Calculated properties

formula  symmetry  case  theory  result
VNi4Pt3  I4/mmm  -  r2SCAN + SOC  orbital moment of V for c-axis magnetisation -0.013 Bohr magnetons; orbital moment of Ni for c-axis magnetisation 0.014 Bohr magnetons; V orbital moment for magnetization along [110] -0.008 Bohr magnetons; Ni orbital moment for magnetization along [110] 0.003 Bohr magnetons
NbCoRhZn  F-43m  -  r2SCAN + SOC  orbital moment μ_L of Rh for spins parallel to the a axis 0.008 Bohr magnetons; orbital moment of Rh for c-axis magnetisation 0.008 Bohr magnetons
Fr₂AgMoCl₆  Fm-3m  -  r2SCAN + SOC  orbital moment of Cl for c-axis magnetisation 0.002 Bohr magnetons; orbital moment μ_L of Cl for spins parallel to the a axis 0.002 Bohr magnetons
Zr2Fe2Co15  R-3m  -  r2SCAN + SOC  orbital moment of Zr for c-axis magnetisation -0.035 Bohr magnetons; orbital moment of Fe for c-axis magnetisation 0.060 Bohr magnetons; orbital moment μ_L of Fe for spins parallel to the a axis 0.061 Bohr magnetons
cubic Cs₂AgSbCl₆  -  using the r2SCAN-rVV10 relaxed structure  G0W0 from r2SCAN, plus r2SCAN's shift by spin-orbit coupling  computed bandgap energy 2.90 eV
Fe7ZnAl4  P-3m1  -  DFT-r2SCAN  ω_p 5.53 eV; root-mean-square Fermi velocity 5.82 ×10⁵ m/s; ρ_0λ product 12.2 ×10⁻¹⁶ Ω m²; smallest intraband plasma frequency 5.11 eV; max. plasma freq. 5.73 eV; resistivity × MFP along the best axis 11.5 ×10⁻¹⁶ Ω m²
GeAt4O12  P-1  W on At's site, site 2i at 0.49 0.78 0.73  r2SCAN with HSE06 band edges  transition level (+1/-1) above E_v 2.14 eV; transition level (+1/-1) below E_c 1.17 eV
SrZnSi  P63/mmc  electrons  HSE06 + SOC  Seebeck coefficient at 900 K and a carrier concentration of 1e+18 cm⁻³ 1 μV K⁻¹; Seebeck coefficient at 900 K and a carrier concentration of 1e+19 cm⁻³ 0 μV K⁻¹
Fe₂MnGe  F-43m  -  DFT-r2SCAN  elastic anisotropy index Aᵁ 33
Ca₂NiIr₂  Immm  -  DFT-r2SCAN  zz component of the Ir electric-field-gradient tensor in its principal axis system -12.9 ×10²¹ V/m²; EFG asymmetry (Ir) 0.15; abs(C_Q) for Ir 254 MHz; highest NQR transition frequency for Ir 128 MHz
sulphohalite (Na₆(SO₄)₂ClF)  -  evaluated at temperature T = 300 K  DFT-r2SCAN  median heat-carrier lifetime 2.1 ps
Eu₃PbN  Pm-3m  -  r2SCAN+rVV10  total DOS at the Fermi energy calculated with SOC 2.18 per eV per atom